compound; space group; functional; remark; mean clamped-ion dielectric constant; directionally averaged long-wavelength refractive index
In3VO4; Imm2, #44; PBEsol; doubtful; 9.914; 3.149